Calculated properties

Compound & Space group & Case & Method & Remark & Result \\
\hline
RuO2 (ruthenium dioxide) & P42/mnm & bound S–vacancy pair, with the vacancy on the O site,, S next to 3 Ru and 1 O & PBEsol on rescaled r2SCAN geometries & not checked against measurements; run without spin, though r2SCAN would give the crystal moments & binding energy Eb between the vacancy and the S interstitial (zero-point vibrations omitted, positive if binding is favourable) 4.86 eV; zero-point-corrected vacancy binding energy E_bind of interstitial S (ZPE from r2SCAN, positive when binding is favorable) 4.90 eV \\
Ti2N & P42/mnm & S trapped at a vacancy of N, S next to 6 Ti & DFT (r2SCAN) & not checked against measurements; the lowest interstitial has a host atom off its site, which may take a high barrier to reach; in the undisturbed crystal it would dissolve less, bind to vacancies more strongly and perhaps move faster & binding energy Eb between the vacancy and the S interstitial (zero-point vibrations omitted, positive if binding is favourable) 1.93 eV; binding energy Eb between the vacancy and the S interstitial (zero-point vibrations included, positive if binding is favourable) 1.93 eV \\
WSi2 (tungsten disilicide) & I4/mmm & bound S–vacancy pair, with the vacancy on the W site,, S next to 5 Si & DFT (r2SCAN) & not checked against measurements & binding energy Eb between the vacancy and the S interstitial (zero-point vibrations omitted, positive if binding is favourable) 5.11 eV; binding energy Eb between the vacancy and the S interstitial (zero-point vibrations included, positive if binding is favourable) 5.14 eV \\
Ru (ruthenium) & P63/mmc & bound vacancy–sulfur pair, S next to 9 Ru & r2SCAN+rVV10 on rescaled r2SCAN geometries & not checked against measurements; the small cell strains the interstitial, raising its energy & binding energy Eb between the vacancy and the S interstitial (zero-point vibrations omitted, positive if binding is favourable) 5.15 eV; zero-point-corrected vacancy binding energy E_bind of interstitial S (ZPE from r2SCAN, positive when binding is favorable) 5.20 eV \\
TaC (tantalum carbide) & Fm-3m & bound S–vacancy pair, with the vacancy on the C site,, S next to 6 Ta and 12 C & r2SCAN+rVV10 on rescaled r2SCAN geometries & not checked against measurements; the small cell strains the interstitial, raising its energy & binding energy Eb between the vacancy and the S interstitial (zero-point vibrations omitted, positive if binding is favourable) 6.00 eV; zero-point-corrected vacancy binding energy E_bind of interstitial S (ZPE from r2SCAN, positive when binding is favorable) 6.00 eV \\
MoN (molybdenum mononitride) & Pnma & bound S–vacancy pair, with the vacancy on the Mo site,, S next to 5 Mo and 4 N, host N displaced off the lattice sites & DFT (r2SCAN) & not checked against measurements; the small cell strains the interstitial, raising its energy & binding energy Eb between the vacancy and the S interstitial (zero-point vibrations omitted, positive if binding is favourable) 1.43 eV; binding energy Eb between the vacancy and the S interstitial (zero-point vibrations included, positive if binding is favourable) 1.44 eV \\
Ti5Si3 (pentatitanium trisilicide) & P63/mcm & bound S–vacancy pair, with the vacancy on the Si site,, S next to 9 Ti and 2 Si & r2SCAN+rVV10 on rescaled r2SCAN geometries & not checked against measurements & binding energy Eb between the vacancy and the S interstitial (zero-point vibrations omitted, positive if binding is favourable) 1.85 eV; zero-point-corrected vacancy binding energy E_bind of interstitial S (ZPE from r2SCAN, positive when binding is favorable) 1.87 eV \\